compound & symmetry & case & theory & remark & result \\
\hline
CaSb & P63/mmc & +4.5% biaxial strain in the (0001) plane & SG4 & doubtful: the k-mesh, or the interpolation on it, may be too coarse & energy relative to the unstrained cell 31.57 meV/atom; mean in-plane stress, positive in tension 3.151 GPa \\
monoclinic Zn2WO4 & C2/c, no. 15 & - & MACE-MPA-0 (machine-learned potential) & - & shear modulus (Hill average) 35.40 GPa; Young's modulus (Hill average) 90.11 GPa; Poisson's ratio (Hill average) 0.273; longitudinal speed of sound in a polycrystal 4.256 km/s; transverse speed of sound in a polycrystal 2.380 km/s; elastic Debye temperature 324.4 K \\